DFT results

compound & space group & system & theory & remark & result \\
\hline
pyrope (Mg₃Al₂Si₃O₁₂) & - & neutral Al on the Si site (Al(Si)), 80-atom simulation cell & LAK & - & total magnetic moment per cell 1 μ_B; highest spin moment of any atom 0.102 μ_B \\
VCdI₄ & - & neutral vanadium vacancy (Vac(V)) in a sheet, 36-atom simulation cell & r²SCAN+D3(BJ)-ATM & - & total magnetic moment per cell 13 μ_B; highest spin moment of any atom 2.743 μ_B \\
tugtupite (Na₄BeAlSi₄O₁₂Cl) & - & Cd on the Na site (Cd(Na)), 1/8 substitution & r²SCAN & - & total magnetic moment per cell 1 μ_B; highest spin moment of any atom 0.246 μ_B \\
monoclinic yttrium sesquioxide & - & Cd on the Y site (Cd(Y)) (site 1 of 3), 1/18 substitution & LDA & - & total magnetic moment per cell 0.998 μ_B; highest spin moment of any atom 0.171 μ_B \\
rhombohedral Mg₂Zn₃SSe₄ & R3m & Ag on the Mg site (Ag(Mg)) (site 2 of 2), 1/8 substitution & r²SCAN & doubtful: the moment doesn't fit the electron count, so bands are partly filled on this k-mesh & total magnetic moment per cell 0.778 μ_B; highest spin moment of any atom 0.148 μ_B \\
orthorhombic MgCd₂S₂Se & Imm2 & As on the Se site (As(Se)), 1/5 substitution & r²SCAN+D3(BJ)-ATM & - & total magnetic moment per cell 1 μ_B; highest spin moment of any atom 0.371 μ_B \\
Al5P3AsSb & R3m & Te substituting for P (site 2 of 3), 1 in 12 & r²SCAN & doubtful & total magnetic moment per cell 0.333 μ_B; highest spin moment of any atom 0.011 μ_B \\
trirutile Ta₂VO₆ & - & Ti on the Ta site (Ti(Ta)), 1/8 substitution & PBE0 & not the ground state & total magnetic moment per cell 11 μ_B; highest spin moment of any atom 2.232 μ_B \\
In₃GaSe₃S & - & neutral S on the In site (S(In)) (next to 1 Ga and 3 Se) in a sheet, 32-atom simulation cell & PBEsol & - & total magnetic moment per cell 1 μ_B; highest spin moment of any atom 0.349 μ_B \\
MgCu2O4 & Imma & N substituting for O (next to 2 Cu and 2 Mg), 6.25% N & LDA & doubtful & total magnetic moment per cell 0.002 μ_B \\
trigonal Sn₃PtS₃Se₅ & P3m1 & Bi on the Pt site (Bi(Pt)), 1/4 substitution & r²SCAN+rVV10 & doubtful: the moment doesn't fit the electron count, so bands are partly filled on this k-mesh & total magnetic moment per cell 0.777 μ_B; highest spin moment of any atom 0.097 μ_B \\
orthorhombic Sr₃CaFe₄O₁₂ & Amm2 & neutral Sr vacancy (V(Sr)) (site 3 of 3), 40-atom simulation cell & r²SCAN+rVV10 & doubtful & total magnetic moment per cell 30.56 μ_B \\
beta-distrontium silicate & P2₁/c & Cu on the Si site (Cu(Si)), 1/4 substitution & r²SCAN & - & total magnetic moment per cell 3 μ_B; highest spin moment of any atom 1.048 μ_B \\
UNiO4 & Imma & neutral O vacancy (next to 1 Ni and 2 U), 24-atom cell & r²SCAN & - & total magnetic moment per cell 8.001 μ_B; highest spin moment of any atom 1.646 μ_B \\
tetragonal strontium molybdate(VI) & - & Ru on the Sr site (Ru(Sr)), 1/4 substitution & r²SCAN & - & total magnetic moment per cell 4 μ_B; highest spin moment of any atom 3.251 μ_B \\
monoclinic ordered KTe₀.₅S₁.₅ & P2₁/c & Sb on the Te site (Sb(Te)), 1/4 substitution & LAK & - & total magnetic moment per cell 1 μ_B; highest spin moment of any atom 0.168 μ_B \\